Q: What does SevenNet-0 (machine-learned potential) give for CoCrFeO4 (Imma) (remark: not the ground state)?
A: The energy relative to the composition-weighted average of CoFe2O4 and CoCr2O4 in their Fd-3m forms is 7.686 meV atom⁻¹.